First-principles data

Crystal & Space group & System & Theory & Remark & Result \\
\hline
C$_{26}$H$_{26}$S$_2$ & P$\bar{1}$, #2 & at 4 GPa & r²SCAN+D3(BJ) & doubtful & hole mass (harmonic mean over directions) 1.115 m_e \\
CuAl2PSe2 & I-4m2 & - & PBEsol & - & elastic constant C13 62.91 GPa; elastic constant C33 105.1 GPa; elastic constant C44 42.70 GPa; Poisson's ratio (Hill average) 0.315; longitudinal speed of sound in a polycrystal 5.497 km/s; transverse speed of sound in a polycrystal 2.860 km/s \\
TiFeCo$_4$ & F$\bar{4}$3m, #216 & - & PET-OMat-S (machine-learned potential) & - & bulk modulus 170 GPa \\
InGa$_3$PNBi$_2$ & Pmm2, #25 & - & PET-OMAD-S (machine-learned potential) & without LO-TO splitting & highest zone-center phonon frequency 493 cm-1 \\
Sr3Hg2Sn2 & Immm & - & PBEsol & - & formation energy -0.60 eV/atom \\
Mn$_2$Co$_3$Pt$_2$Ni & I$\bar{4}$m2, #119 & - & PBEsol & - & density of states within about 0.2 eV of the Fermi level 1.381 states/eV per atom; spin polarisation near the Fermi level 30.59 %; largest spin moment on one atom 2.614 μB \\
Mg4PdHg2 & R-3m & on the lattice of Mg4PdZn2 & WC & - & computed band gap 0.00 eV \\
marcasite FeS2 & Pnnm & +2.4% uniaxial strain along [010] & r²SCAN & - & computed band gap 1.26 eV \\
Sc2InGa2N5 & P-1 & P-1 order with 56% unlike pairs & GAM & doubtful: it includes the strain energy of another functional's geometry & energy relative to the C2/m order -1.311 meV/atom \\
Ba$_6$HfTi$_3$O$_{14}$ & Amm2, #38 & - & r²SCAN & - & mean electron effective mass 0.72 m_e \\
CoPtNi & P3m1, #156 & +3% biaxial strain in the (11-20) plane & PET-OMat-S (machine-learned potential) & - & energy relative to the unstrained cell 26.35 meV/atom; mean in-plane stress, positive in tension 10.61 GPa \\
ScCo & Cmcm & on the lattice of YCo & MVS & doubtful & mean Fermi velocity 2.510 10⁵ m/s \\
scheelite LuVO$_4$ & - & +3% uniaxial strain along [110], other dimensions held & PBEsol & - & median energy of the optical transitions 6.485 eV; energy relative to the unstrained cell 7.490 meV/atom; uniaxial stress, positive in tension 7.341 GPa \\
Ru$_2$Ni$_3$PtAl$_6$ & P4/mmm, #123 & - & r²SCAN & - & bulk modulus 192 GPa \\
PuF$_3$ & P6$_3$/mmc, #194 & - & PBE0-1/3 & - & largest spin moment on one atom 4.972 μB \\
beta-MoSi$_2$ & - & +1.6% biaxial strain in the (10-10) plane & r²SCAN & - & computed smallest direct gap 0.693 eV \\
MoPt4 & I4/mmm & - & PET-MAD-S 1.6 (machine-learned potential) & - & lowest optical phonon at the zone centre (negative if imaginary) 54.05 cm⁻¹ \\
HfTa$_5$Si$_4$ & P4/m, #83 & - & PBEsol & - & formation energy -0.65 eV/atom \\
NpCuSbO & P4/nmm & +5.4% shear strain between [110] and [001] & r²SCAN+SOC & - & net magnetic moment 0.79 μB/atom \\
CsRb$_3$Gd$_4$O$_8$ & R$\bar{3}$m, #166 & - & PBEsol+SOC & - & net magnetic moment 1.74 μB/atom \\
MgHg$_4$S$_4$Se & Imm2, #44 & - & PET-MAD-S 1.6 (machine-learned potential) & - & volume 26.1 Å³/atom \\
SnZn$_4$SeTe$_4$ & I4/mmm, #139 & - & HSE06 & - & computed band gap 0.00 eV \\
RuCu$_3$Al$_3$ & R3m, #160 & -1% uniaxial strain along [11-20] & optPBE-vdW & - & density of states within about 0.2 eV of the Fermi level 0.547 states/eV per atom \\
Ag$_5$Se$_2$Cl & C2/m, #12 & - & vdW-DF-C09 & - & mean electron effective mass 0.22 m_e \\